Relaxed structures from a DFT study of a free-standing (-111) film of 6 cation layers cut from monoclinic (P21/c) ZrO2; bare, doped with 1 N for O and 1 F for O per 44 Å² cell

They can include metastable forms, forms that only their symmetry keeps from distorting, and reference structures, such as a clean host or a free molecule. Many lattices were held, and may come from another functional. Learned potentials proposed many of the starting structures, and made any amorphous part.

A film (1 F, 1 N, 46 O and 24 Zr atoms), relaxed in r2SCAN+rVV10:
72
Lattice="6.7597 0 0 3.2553 6.5656 0 0 0 32.4" pbc="T T F"
O 8.559 4.412 7.019
O 5.571 3.547 7.456
O 0.297 0.191 7.559
O 3.401 2.379 7.933
Zr 3.567 4.504 7.905
Zr 5.414 1.593 8.177
O 7.289 6.562 8.173
Zr 7.186 4.496 8.445
Zr 2.083 0.883 8.455
O 7.378 2.333 8.97
O 5.181 5.456 9.166
O 2.377 4.608 9.515
O 5.159 1.889 10.148
O 2.371 1.158 10.534
O 6.93 4.285 10.754
Zr 7.139 2.091 11.084
O 0.182 0.036 11.216
Zr 5.408 5.661 11.314
Zr 8.885 5.035 11.508
O 4.093 4.118 11.646
Zr 3.873 2.089 11.782
O 7.376 6.453 12.088
O 1.901 2.994 12.292
O 5.823 2.213 12.66
O 5.187 6.113 13.341
O 9.127 5.295 13.72
O 3.645 1.865 13.925
Zr 7.139 6.215 14.241
O 6.935 4.175 14.37
Zr 2.137 3.281 14.512
Zr 5.626 2.614 14.677
O 7.588 1.716 14.805
Zr 3.882 6.239 14.921
O 4.121 4.028 15.26
O 5.396 0.595 15.453
O 5.84 6.346 15.833
O 1.925 3.702 16.508
O 5.877 2.887 16.895
O 3.648 6.024 17.085
Zr 3.885 3.812 17.423
O 3.684 1.768 17.547
Zr 5.646 0.871 17.669
Zr 2.377 0.202 17.831
O 7.59 5.875 17.966
Zr 7.393 3.837 18.105
O 0.865 1.618 18.428
O 5.4 4.755 18.628
O 2.579 3.942 18.991
O 5.449 1.243 19.695
O 2.61 0.48 20.052
O 7.153 3.599 20.267
Zr 7.397 1.391 20.563
O 3.684 5.934 20.746
Zr 5.632 5.011 20.841
Zr 2.362 4.371 21.046
O 4.323 3.436 21.083
Zr 4.128 1.4 21.264
O 7.58 5.774 21.591
O 2.143 2.291 21.813
O 6.102 1.631 22.207
O 5.439 5.318 22.884
N 2.554 4.591 23.191
O 3.902 1.129 23.397
Zr 7.459 5.5 23.782
Zr 2.415 2.59 23.901
Zr 5.863 1.875 24.184
O 1.088 1.015 24.344
O 7.226 3.472 24.327
Zr 4.058 5.457 24.359
O 4.21 3.294 24.834
O 8.915 6.491 24.945
F 5.983 5.63 25.381

A film (1 F, 1 N, 46 O and 24 Zr atoms), relaxed in r2SCAN+rVV10:
72
Lattice="6.7597 0 0 3.2553 6.5656 0 0 0 32.3" pbc="T T F"
O 8.567 4.401 6.989
O 5.58 3.534 7.426
O 0.305 0.178 7.529
O 3.409 2.364 7.897
Zr 3.575 4.49 7.874
Zr 5.422 1.579 8.145
O 7.298 6.549 8.15
Zr 2.091 0.869 8.425
Zr 7.194 4.482 8.416
O 7.387 2.32 8.939
O 5.189 5.443 9.136
O 2.387 4.591 9.486
O 5.168 1.879 10.117
O 2.379 1.146 10.504
O 6.939 4.273 10.724
Zr 7.148 2.079 11.053
O 0.191 0.024 11.184
Zr 5.416 5.649 11.284
Zr 8.894 5.024 11.478
O 4.102 4.106 11.618
Zr 3.882 2.076 11.75
O 7.384 6.441 12.059
O 1.91 2.983 12.26
O 5.832 2.2 12.627
O 5.196 6.103 13.312
O 9.136 5.285 13.69
O 3.654 1.854 13.894
Zr 7.147 6.204 14.213
O 6.943 4.164 14.339
Zr 2.145 3.271 14.478
Zr 5.636 2.6 14.642
O 7.597 1.706 14.768
Zr 3.891 6.231 14.892
O 4.133 4.018 15.225
O 5.405 0.584 15.423
O 5.849 6.339 15.807
O 1.937 3.69 16.473
O 5.887 2.875 16.858
O 3.656 6.014 17.054
Zr 3.903 3.802 17.376
O 3.696 1.76 17.519
Zr 5.656 0.858 17.647
Zr 2.384 0.196 17.808
O 7.601 5.863 17.942
Zr 7.392 3.823 18.064
O 0.877 1.609 18.401
O 5.408 4.745 18.589
O 2.591 3.935 18.948
O 5.461 1.245 19.666
O 2.629 0.472 20.033
O 7.164 3.593 20.218
Zr 7.404 1.387 20.558
O 3.69 5.922 20.689
Zr 5.649 5.014 20.813
Zr 2.382 4.346 20.954
O 4.339 3.442 21.052
Zr 4.147 1.405 21.245
O 7.622 5.741 21.558
O 2.165 2.32 21.775
O 6.118 1.614 22.187
O 5.426 5.398 22.827
O 2.601 4.604 23.097
O 3.899 1.095 23.341
Zr 7.465 5.516 23.722
Zr 2.453 2.545 23.926
O 7.261 3.511 24.131
Zr 5.854 1.912 24.194
Zr 4.116 5.402 24.376
O 1.135 1.08 24.524
N 4.226 3.323 24.805
O 8.955 6.431 24.827
F 6.065 5.665 25.311

A film (1 F, 1 N, 46 O and 24 Zr atoms), relaxed in r2SCAN+rVV10:
72
Lattice="6.7597 0 0 3.2553 6.5656 0 0 0 32.4" pbc="T T F"
O 8.544 4.432 7.011
O 5.557 3.566 7.447
O 0.283 0.209 7.55
O 3.387 2.397 7.921
Zr 3.552 4.523 7.896
O 4.019 0.015 8.169
Zr 5.399 1.612 8.167
Zr 2.068 0.901 8.446
Zr 7.171 4.514 8.437
O 7.364 2.351 8.96
O 5.166 5.475 9.158
O 2.363 4.625 9.507
O 5.145 1.909 10.139
O 2.356 1.177 10.525
O 6.916 4.305 10.746
Zr 7.124 2.11 11.074
O 0.168 0.055 11.207
Zr 5.394 5.68 11.307
Zr 8.871 5.055 11.501
O 4.079 4.137 11.639
Zr 3.858 2.108 11.773
O 7.361 6.472 12.082
O 1.886 3.014 12.283
O 5.808 2.232 12.649
O 5.173 6.133 13.336
O 9.113 5.315 13.714
O 3.63 1.886 13.917
Zr 7.124 6.235 14.236
O 6.919 4.195 14.362
Zr 2.122 3.302 14.506
Zr 5.612 2.631 14.665
O 7.573 1.736 14.792
Zr 3.868 6.261 14.916
O 4.109 4.048 15.252
O 5.382 0.615 15.447
O 5.826 6.369 15.832
O 1.912 3.722 16.501
O 5.864 2.905 16.883
O 3.633 6.044 17.079
Zr 3.879 3.831 17.406
O 3.673 1.788 17.547
Zr 5.634 0.888 17.669
Zr 2.362 0.22 17.834
O 7.579 5.893 17.969
Zr 7.365 3.854 18.094
O 0.857 1.639 18.425
O 5.385 4.774 18.615
O 2.566 3.963 18.979
O 5.44 1.277 19.69
O 2.608 0.502 20.067
O 7.141 3.629 20.25
Zr 7.385 1.416 20.574
O 3.669 5.951 20.71
Zr 5.628 5.044 20.872
Zr 2.355 4.392 20.979
O 4.312 3.466 21.094
Zr 4.13 1.426 21.268
O 7.609 5.781 21.612
O 2.13 2.356 21.805
O 6.108 1.629 22.202
O 5.388 5.427 22.861
O 2.588 4.604 23.127
O 3.886 1.173 23.374
Zr 7.46 5.556 23.823
Zr 2.411 2.6 23.903
Zr 5.852 1.863 24.207
O 7.272 3.523 24.279
O 1.16 1.075 24.368
Zr 4.047 5.532 24.412
O 4.164 3.349 24.813
N 8.951 6.479 24.908
F 5.948 5.657 25.389

A film (1 F, 1 N, 46 O and 24 Zr atoms), relaxed in r2SCAN+rVV10:
72
Lattice="6.7597 0 0 3.2553 6.5656 0 0 0 32.4" pbc="T T F"
O 8.546 4.438 7.024
O 5.559 3.57 7.462
O 0.284 0.216 7.566
O 3.389 2.401 7.934
Zr 3.555 4.527 7.91
O 4.022 0.02 8.186
Zr 5.402 1.616 8.183
Zr 2.07 0.907 8.461
Zr 7.173 4.519 8.451
O 7.366 2.357 8.976
O 5.168 5.48 9.17
O 2.366 4.628 9.521
O 5.147 1.915 10.154
O 2.358 1.183 10.541
O 6.918 4.311 10.76
Zr 7.125 2.116 11.091
O 0.168 0.061 11.22
Zr 5.395 5.686 11.319
Zr 8.873 5.06 11.513
O 4.08 4.143 11.65
Zr 3.86 2.114 11.788
O 7.364 6.478 12.094
O 1.888 3.019 12.298
O 5.81 2.241 12.667
O 5.173 6.137 13.344
O 9.115 5.317 13.724
O 3.632 1.893 13.931
Zr 7.128 6.241 14.244
O 6.923 4.201 14.387
Zr 2.124 3.306 14.518
Zr 5.612 2.636 14.686
O 7.575 1.742 14.804
Zr 3.865 6.267 14.924
O 4.109 4.054 15.271
O 5.382 0.621 15.455
O 5.824 6.379 15.829
O 1.918 3.711 16.521
O 5.869 2.904 16.904
O 3.634 6.057 17.089
Zr 3.873 3.836 17.429
O 3.672 1.797 17.563
Zr 5.632 0.896 17.701
Zr 2.36 0.225 17.82
O 7.572 5.892 17.95
Zr 7.379 3.857 18.104
O 0.868 1.643 18.462
O 5.382 4.774 18.624
O 2.578 4.011 19.018
O 5.429 1.266 19.709
O 2.629 0.446 20.019
O 7.121 3.638 20.253
Zr 7.42 1.419 20.609
Zr 5.691 5.107 20.828
O 3.712 5.937 20.846
F 4.382 3.454 20.943
Zr 2.287 4.384 21.052
Zr 4.114 1.307 21.316
O 7.582 5.786 21.583
N 2.243 2.352 21.755
O 6.036 1.741 22.192
O 5.449 5.198 22.854
O 2.553 4.592 23.185
O 3.905 1.037 23.429
Zr 2.403 2.539 23.83
Zr 7.319 5.481 24.02
O 1.078 0.976 24.188
Zr 5.85 1.833 24.194
O 7.275 3.412 24.36
Zr 4.165 5.466 24.428
O 4.223 3.241 24.734
O 8.959 6.447 24.968
O 5.912 5.619 25.376

A film (1 F, 1 N, 46 O and 24 Zr atoms), relaxed in r2SCAN+rVV10:
72
Lattice="6.7597 0 0 3.2553 6.5656 0 0 0 32.3" pbc="T T F"
O 8.548 4.467 6.988
O 5.56 3.605 7.426
O 0.285 0.254 7.53
O 3.39 2.446 7.923
Zr 3.555 4.567 7.876
O 4.015 0.058 8.124
Zr 5.401 1.653 8.149
Zr 2.071 0.942 8.427
Zr 7.173 4.558 8.414
O 7.367 2.393 8.945
O 5.17 5.516 9.136
O 2.359 4.691 9.482
O 5.151 1.927 10.123
O 2.36 1.209 10.508
O 6.92 4.342 10.726
Zr 7.127 2.147 11.058
O 0.175 0.094 11.216
Zr 5.398 5.715 11.287
Zr 8.876 5.087 11.481
O 4.076 4.168 11.59
Zr 3.862 2.143 11.756
O 7.368 6.505 12.069
O 1.89 3.048 12.265
O 5.808 2.299 12.63
O 5.187 6.116 13.322
O 9.117 5.332 13.702
O 3.637 1.909 13.896
Zr 7.131 6.257 14.216
O 6.937 4.224 14.409
Zr 2.131 3.319 14.499
O 7.57 1.748 14.732
Zr 5.621 2.652 14.654
Zr 3.876 6.278 14.898
O 4.122 4.064 15.242
O 5.385 0.638 15.434
O 5.826 6.444 15.803
O 1.953 3.635 16.508
O 5.862 2.902 16.888
O 3.642 6.034 17.047
Zr 3.884 3.825 17.404
Zr 5.64 0.878 17.649
O 3.692 1.791 17.642
Zr 2.374 0.208 17.81
O 7.572 5.875 17.871
Zr 7.393 3.847 18.105
O 0.862 1.606 18.391
O 5.389 4.783 18.624
O 2.605 4.076 18.989
O 5.467 1.113 19.703
O 2.552 0.44 20.086
N 7.175 3.546 20.253
Zr 7.385 1.503 20.533
F 3.638 5.891 20.749
Zr 5.716 4.926 20.809
Zr 2.283 4.258 21.039
O 4.309 3.405 21.066
Zr 4.133 1.338 21.261
O 7.623 5.738 21.611
O 2.158 2.271 21.847
O 6.114 1.53 22.196
O 5.38 5.393 22.801
O 2.595 4.539 23.178
O 3.9 1.112 23.38
Zr 2.442 2.556 23.919
Zr 7.348 5.511 23.894
Zr 5.867 1.844 24.169
O 7.242 3.441 24.16
O 1.115 1.062 24.431
Zr 4.207 5.499 24.421
O 4.226 3.248 24.799
O 8.961 6.452 24.881
O 5.974 5.591 25.312

A film (1 F, 1 N, 46 O and 24 Zr atoms), relaxed in r2SCAN+rVV10:
72
Lattice="6.7597 0 0 3.2553 6.5656 0 0 0 32.3" pbc="T T F"
O 8.573 4.408 6.996
O 5.587 3.538 7.432
O 0.312 0.182 7.536
O 3.416 2.367 7.898
Zr 3.583 4.495 7.88
Zr 5.429 1.584 8.154
O 7.307 6.553 8.167
Zr 2.098 0.875 8.432
Zr 7.201 4.485 8.423
O 7.394 2.324 8.946
O 5.195 5.447 9.141
O 2.396 4.59 9.492
O 5.175 1.888 10.125
O 2.386 1.151 10.511
O 6.947 4.277 10.731
Zr 7.154 2.083 11.062
O 0.197 0.028 11.186
Zr 5.424 5.654 11.287
Zr 8.902 5.027 11.483
O 4.11 4.111 11.624
Zr 3.889 2.082 11.758
O 7.393 6.446 12.061
O 1.917 2.987 12.269
O 5.84 2.203 12.638
O 5.202 6.11 13.313
O 9.143 5.288 13.694
O 3.66 1.86 13.902
Zr 7.157 6.209 14.212
O 6.952 4.169 14.345
Zr 2.154 3.274 14.49
Zr 5.64 2.61 14.655
O 7.606 1.711 14.787
Zr 3.897 6.232 14.893
O 4.136 4.023 15.236
O 5.412 0.589 15.426
O 5.857 6.336 15.801
O 1.946 3.701 16.49
O 5.893 2.886 16.87
O 3.662 6.02 17.056
Zr 3.899 3.811 17.408
O 3.7 1.765 17.509
Zr 5.661 0.869 17.645
Zr 2.389 0.2 17.79
O 7.606 5.872 17.949
Zr 7.408 3.829 18.076
O 0.882 1.612 18.395
O 5.418 4.753 18.601
O 2.608 3.947 18.997
O 5.468 1.27 19.666
O 2.614 0.49 19.996
O 7.151 3.569 20.215
Zr 7.418 1.396 20.543
O 3.72 5.924 20.749
Zr 5.742 5.082 20.8
F 4.386 3.43 21.03
Zr 2.305 4.429 21.03
Zr 4.168 1.225 21.272
N 7.596 5.766 21.577
O 2.228 2.321 21.758
O 6.11 1.697 22.162
O 5.401 5.216 22.82
O 2.617 4.524 23.144
O 3.925 1.121 23.394
Zr 2.457 2.561 23.877
Zr 7.366 5.494 23.874
O 1.125 1.024 24.239
Zr 5.894 1.846 24.158
O 7.298 3.438 24.28
Zr 4.228 5.475 24.426
O 4.224 3.249 24.803
O 8.994 6.45 24.86
O 5.978 5.648 25.304

A film (1 F, 1 N, 46 O and 24 Zr atoms), relaxed in r2SCAN+rVV10:
72
Lattice="6.7597 0 0 3.2553 6.5656 0 0 0 32.3" pbc="T T F"
O 8.526 4.411 6.981
O 5.537 3.547 7.417
O 0.264 0.189 7.52
O 3.368 2.379 7.895
Zr 3.533 4.505 7.868
Zr 5.379 1.593 8.135
O 7.254 6.562 8.129
Zr 2.05 0.881 8.414
Zr 7.152 4.495 8.407
O 7.345 2.332 8.929
O 5.148 5.456 9.129
O 2.343 4.611 9.479
O 5.126 1.885 10.106
O 2.337 1.156 10.495
O 6.896 4.284 10.716
Zr 7.106 2.09 11.041
O 0.151 0.034 11.183
Zr 5.375 5.659 11.278
Zr 8.851 5.035 11.475
O 4.06 4.116 11.61
Zr 3.838 2.085 11.741
O 7.341 6.451 12.053
O 1.866 2.993 12.253
O 5.789 2.21 12.613
O 5.157 6.107 13.311
O 9.094 5.295 13.687
O 3.61 1.864 13.884
Zr 7.103 6.216 14.217
O 6.901 4.173 14.328
Zr 2.1 3.281 14.478
Zr 5.588 2.611 14.623
O 7.553 1.714 14.766
Zr 3.854 6.233 14.885
O 4.084 4.022 15.222
O 5.365 0.595 15.421
O 5.82 6.354 15.82
O 1.893 3.708 16.478
O 5.829 2.893 16.821
O 3.599 5.995 17.034
Zr 3.854 3.811 17.389
Zr 5.7 0.94 17.623
O 3.679 1.756 17.573
Zr 2.273 0.242 17.826
F 7.605 5.86 17.891
Zr 7.372 3.675 18.1
N 0.819 1.621 18.389
O 5.436 4.752 18.556
O 2.538 4.045 18.951
O 5.399 1.092 19.662
O 2.597 0.411 20.018
O 7.131 3.558 20.25
Zr 7.366 1.334 20.527
Zr 5.619 4.958 20.825
O 3.673 5.882 20.771
O 4.293 3.376 21
Zr 2.338 4.332 21.017
Zr 4.11 1.328 21.244
O 7.573 5.703 21.591
O 2.128 2.263 21.78
O 6.057 1.606 22.169
O 5.387 5.267 22.832
O 2.56 4.504 23.161
O 3.862 1.063 23.36
Zr 2.402 2.516 23.871
Zr 7.316 5.462 23.898
Zr 5.833 1.809 24.148
O 7.234 3.4 24.231
O 1.079 0.996 24.314
Zr 4.175 5.451 24.427
O 4.185 3.205 24.775
O 8.933 6.421 24.874
O 5.935 5.578 25.319

A film (1 F, 1 N, 46 O and 24 Zr atoms), relaxed in r2SCAN+rVV10:
72
Lattice="6.7597 0 0 3.2553 6.5656 0 0 0 32.4" pbc="T T F"
O 8.58 4.436 7.01
O 5.591 3.573 7.447
O 0.317 0.222 7.55
O 3.423 2.414 7.948
Zr 3.585 4.535 7.9
O 4.049 0.027 8.149
Zr 5.437 1.62 8.163
Zr 7.205 4.527 8.436
Zr 2.103 0.911 8.453
O 7.397 2.362 8.964
O 5.202 5.485 9.159
O 2.387 4.66 9.503
O 5.188 1.889 10.141
O 2.385 1.184 10.536
O 6.95 4.307 10.751
Zr 7.148 2.115 11.08
O 0.201 0.063 11.225
Zr 5.424 5.683 11.318
Zr 8.901 5.072 11.502
O 4.098 4.134 11.609
Zr 3.912 2.105 11.77
O 7.387 6.472 12.089
O 1.919 3.017 12.299
O 5.843 2.266 12.659
O 5.193 6.079 13.344
O 9.134 5.292 13.711
O 3.657 1.873 13.897
Zr 7.131 6.222 14.26
Zr 2.149 3.267 14.417
O 6.959 4.183 14.433
Zr 5.618 2.627 14.72
O 7.607 1.734 14.781
Zr 3.885 6.249 14.947
O 4.045 4 15.311
O 5.407 0.61 15.426
O 5.824 6.393 15.823
F 1.857 3.659 16.512
O 5.908 2.863 16.873
O 3.63 6.013 17.071
Zr 3.952 3.848 17.542
O 3.691 1.788 17.602
Zr 5.622 0.863 17.713
Zr 2.37 0.166 17.884
O 7.609 5.836 17.858
Zr 7.276 3.827 18.242
O 0.844 1.602 18.459
N 5.411 4.738 18.685
O 2.525 3.983 19.008
O 5.435 1.205 19.727
O 2.6 0.489 20.095
O 7.15 3.545 20.338
Zr 7.387 1.351 20.62
O 3.655 5.906 20.797
Zr 5.619 4.986 20.869
Zr 2.349 4.351 21.093
O 4.303 3.407 21.16
Zr 4.117 1.358 21.323
O 7.576 5.73 21.628
O 2.126 2.286 21.873
O 6.093 1.572 22.248
O 5.371 5.409 22.896
O 2.563 4.553 23.231
O 3.876 1.114 23.429
Zr 2.407 2.563 23.951
Zr 7.312 5.514 23.958
Zr 5.839 1.853 24.225
O 7.219 3.449 24.234
O 1.09 1.068 24.472
Zr 4.182 5.506 24.497
O 4.194 3.254 24.842
O 8.934 6.465 24.94
O 5.949 5.6 25.39

A film (1 F, 1 N, 46 O and 24 Zr atoms), relaxed in r2SCAN+rVV10:
72
Lattice="6.7597 0 0 3.2553 6.5656 0 0 0 32.4" pbc="T T F"
O 8.581 4.44 7.016
O 5.592 3.575 7.455
O 0.319 0.222 7.558
O 3.425 2.411 7.944
Zr 3.587 4.535 7.904
O 4.054 0.027 8.17
Zr 5.439 1.62 8.171
Zr 7.207 4.525 8.444
Zr 2.105 0.913 8.46
O 7.398 2.362 8.968
O 5.204 5.487 9.168
O 2.393 4.647 9.509
O 5.192 1.899 10.15
O 2.384 1.193 10.54
O 6.949 4.303 10.755
Zr 7.152 2.12 11.088
O 0.201 0.065 11.22
Zr 5.422 5.686 11.32
Zr 8.9 5.074 11.505
O 4.104 4.14 11.63
Zr 3.911 2.107 11.775
O 7.376 6.467 12.074
O 1.926 3.023 12.306
O 5.852 2.263 12.676
O 5.193 6.109 13.359
O 9.107 5.34 13.695
O 3.656 1.83 13.881
Zr 7.141 6.23 14.251
Zr 2.165 3.26 14.429
O 6.967 4.191 14.453
Zr 5.608 2.652 14.719
O 0.866 1.737 14.908
Zr 3.88 6.191 14.948
N 4.023 3.998 15.337
O 5.389 0.609 15.498
O 5.846 6.357 15.871
F 1.823 3.678 16.579
O 5.89 2.905 16.98
O 3.639 6.044 17.164
Zr 3.95 3.843 17.435
O 3.661 1.804 17.604
Zr 5.642 0.875 17.691
Zr 2.376 0.236 17.843
O 7.574 5.87 17.972
Zr 7.31 3.854 18.26
O 0.864 1.65 18.483
O 5.397 4.776 18.697
O 2.523 3.995 19.018
O 5.441 1.24 19.729
O 2.596 0.484 20.107
O 7.114 3.595 20.333
Zr 7.386 1.38 20.611
O 3.664 5.933 20.791
Zr 5.616 5.033 20.915
O 4.307 3.445 21.145
Zr 2.35 4.379 21.065
Zr 4.124 1.389 21.301
O 7.583 5.759 21.642
O 2.127 2.328 21.853
O 6.094 1.609 22.243
O 5.378 5.421 22.899
O 2.574 4.589 23.231
O 3.879 1.146 23.419
Zr 2.416 2.598 23.935
Zr 7.33 5.549 23.956
Zr 5.844 1.888 24.216
O 7.227 3.483 24.232
O 1.095 1.096 24.448
Zr 4.182 5.539 24.505
O 4.2 3.286 24.838
O 8.941 6.501 24.945
O 5.954 5.637 25.384
